compound  space group  case  functional  remark  result  experiment
VTaC₂  R3̄m  (101̄0) surface plane, 3.6 Å thick film  DFT (LDA)  -  WF 4.36 eV  -
B2 LiAg  -  (110) surface plane, 17.6 Å thick film  LDA (VWN)  doubtful: it includes the strain energy of another functional's geometry  E_surf 0.83 J m-2  -
H₄NF Ih  -  O-on-F substitution, 12.5% O substitution  r2SCAN+rVV10  -  total spin moment per cell 1 μ_B; maximum site-projected spin moment 0.697 μ_B  -
FeCo  -  (110) slab, approximately 10 Å thick, with Ru on the outermost Co sites  DFT-PBEsol  -  mean density of states in a window of roughly ±0.2 eV centred on EF 1.066 states/eV per atom; spin polarization near EF -15.43 %; maximum site-projected spin moment 2.751 μ_B  -
Ti2CrN3  Immm  (010) surface, 8.3 Å film  HSEsol  -  magnetization M 0.43 μB/atom  -
ordered Hf₀.₅Zr₀.₅O₂  -  (001) slab, ~8 Å slab cut parallel to the {101} planes of the tetragonal parent structure  DFT-PBEsol  -  lattice parameter a 4.838 angstrom; unit-cell parameter b 5.816 angstrom; ⟨dNN⟩ 2.009 angstrom; z_max − z_min of the atomic positions 6.826 angstrom  -
CuPt-ordered In2AsSb  R3m  Cd substituting for In (next to 1 As and 3 Sb), 1 in 14  DFT-PBEsol  -  lattice parameter a 4.431 angstrom; lattice parameter c 22.05 angstrom; mean dopant–neighbour distance over the 4 closest atoms 2.712 angstrom; ΔV/V (per-atom volumes) -0.538 %  -
ordered SrSe₀.₂₅S₀.₇₅  Pm3̄m  -  PET-OMAD-S+D3(BJ) (machine-learned potential)  -  Hill shear modulus 33.26 GPa; VRH Young's modulus 83.15 GPa; highest Γ-point phonon frequency of the simulation cell 215.6 cm-1; energy relative to the composition-weighted average of SrSe and SrS in their Fm3̄m forms 10.71 meV/atom; VRH Poisson's ratio 0.250; isotropic aggregate VP 4.911 km/s  -
In2AlSb2As  P3m1  -  DFT-PBEsol  -  heat of formation -0.14 eV atom⁻¹  -
ThNi₂  Fd3̄m  Pt-on-Ni substitution, 1/16 substitution  vdW-DF-cx  doubtful: it includes the strain energy of another functional's geometry  energy of substitution -1.14 eV  -
HfZr2S6  P-3m1  (11-20) surface, 4.7 Å film  DFT-r2SCAN  -  E_vac − E_VBM 5.41 eV  -
Al5NP4  Imm2  (100) surface, 5.6 Å film  DFT-PBE  -  E_vac − E_VBM 5.35 eV  -
Hf2ZrSe6  R-3  sheet, 2 layers  PBE+D3(BJ)  -  ⟨dNN⟩ 2.673 angstrom; z_max − z_min of the atomic positions 9.272 angstrom; average spacing between adjacent layers 6.091 angstrom  -
SnPt₂SSe₅  Cm  freestanding sheet, 2L  PBE+D3(BJ)  doubtful  E_vac − E_VBM 5.47 eV  -
Cd  I4/mmm  (110) surface plane, 13.6 Å thick film  r2SCAN+rVV10  doubtful: it includes the strain energy of another functional's geometry  E_surf 0.52 J m-2  Cd (phase not stated): mean surface energy 0.67 J/m² (573 K)
TiTa2NbAl12  Pmmm  neutral Ta-on-Al antisite (site 2 of 6), 32-atom cell  DFT-r2SCAN  -  mean density of states in a window of roughly ±0.4 eV centred on EF 0.271 states/eV per atom  -